Compound & Symmetry & Case & Theory & Remark & Result \\
\hline
K2SrNb6Cl18 & R-3 & (0001) surface, ending in half a plane of Sr over KCl3, from the bulk band edges & HSE06 & - & electron affinity χ 3.68 eV \\
ordered In$_{0.125}$Al$_{0.875}$N & #8 & N$_{\mathrm{Al}}$, site 4b at 0.34 0.25 0.18 & r2SCAN with HSE06 band edges & further charges may be stable & (2-/1-) level relative to the valence band maximum 4.00 eV; (2-/1-) level's depth below the conduction band minimum 0.53 eV \\
Sr$_{0.25}$Ba$_{0.75}$Cu$_{2}$Ga & #166 & random solid solution & r2SCAN & - & mixing enthalpy 2.8 meV atom⁻¹; interaction parameter of mixing Ω$_{mix}$ 0.060 eV per shared site; ρ$_{calc}$ 6.05 g/cc; deviation from Vegard's law, (V − V$_{Vegard}$)/V$_{Vegard}$ 0.2 % \\
m-HfO$_{2}$(001) surface & - & terminated by O over O and Hf, from the bulk band edges & r2SCAN & - & ionization potential (IP) 7.65 eV \\
Nb$_{2}$CP MAX phase(0001) surface & - & terminated by half a plane of P over Nb & r2SCAN & - & E$_{vac}$ − E$_{F}$ 5.52 eV \\
Li3SbO4 & P2/c & N on O's site, site 4g at 0.28 0.4 0.51 & r2SCAN with HSE06 band edges & - & unpaired electron count at charge +1 2; unpaired electron count at charge 0 1; unpaired electron count at charge -1 0.00 \\
Ga$_{5}$As$_{3}$Se$_{3}$ & #25 & V$_{\mathrm{Se}}$, site 1b at 0 0.5 0.76 & r2SCAN+rVV10 with HSE06 band edges & - & ZPL energy for hole capture by the -1 charge state 1.12 eV; relaxation energy for hole capture in charge state -1 0.18 eV; average phonon energy ⟨ħω⟩ for hole trapping at a defect of charge -1 23 meV; HR factor S, lower limit (h⁺ capture, charge state -1) 7.9; classical barrier for nonradiative hole capture in charge state -1 1.19 eV; PL band maximum ħω_max for radiative capture of a VBM hole in charge state -1 0.94 eV \\
Tm$_{4}$O$_{7}$BCl & #14 & Zr$_{\mathrm{Tm}}$, site 4e at 0.07 0.62 0.41 & r2SCAN with HSE06 band edges & 4f levels left out & (0/1+) level relative to the valence band maximum 5.24 eV; (0/1+) level's depth below the conduction band minimum 1.29 eV; (1-/0) level relative to the valence band maximum 5.69 eV; (1-/0) level's depth below the conduction band minimum 0.84 eV; (2-/1-) level relative to the valence band maximum 6.01 eV; (2-/1-) level's depth below the conduction band minimum 0.52 eV \\
ZrIr2 & Fd-3m & (331) surface, ending in half a plane of Ir over Zr & r2SCAN & - & directionally averaged tensile surface stress 2.0 N/m \\
Si & - & W migration by the interstitial mechanism, diamond-cubic, charge +1, unpaired electrons: 1 & HSE06 & If the spin changes on the way, to 3 unpaired electrons, the barrier in r2SCAN could be as low as 2.05 eV; If the spin changes on the way, to 3 unpaired electrons, the barrier in HSE06 could be as low as 1.92 eV & migration energy barrier for 3D percolation 2.12 eV \\
ThCr2Si2-type SrPd2Sb2 & I4/mmm & (001) surface, ending in half a plane of Sr over Sb & r2SCAN & - & surface energy per unit area 0.76 J/m^2 \\
Hf$_{3}$GeO$_{8}$ & #215 & V$_{\mathrm{Hf}}$ & r2SCAN with HSE06 band edges & - & unpaired electron count at charge +2 0.00; unpaired electron count at charge +1 1; unpaired electron count at charge 0 0.00; unpaired electron count at charge -1 1; unpaired electron count at charge -2 0.00; unpaired electron count at charge -4 0.00 \\
AgGeSiP3 & Cm & (11-1) surface, ending in 2 P over P & r2SCAN & - & E$_{vac}$ − E$_{F}$ 5.83 eV \\
Fe$_{8}$Ba$_{6}$S$_{15}$(101) surface & #87 & terminated by half a plane of S over Fe & r2SCAN & - & directionally averaged tensile surface stress 0.3 N/m \\
NiPt$_{2}$Ge(001) surface & #69 & terminated by Ge over 2 Pt & r2SCAN & - & E$_{vac}$ − E$_{F}$ 4.91 eV \\
ordered Sr$_{0.5}$Ca$_{0.5}$Se & #129 & Sr$_{\mathrm{Ca}}$, in the growth that favours it most & r2SCAN+rVV10 with HSE06 band edges & - & formation energy with the Fermi level at midgap -0.03 eV \\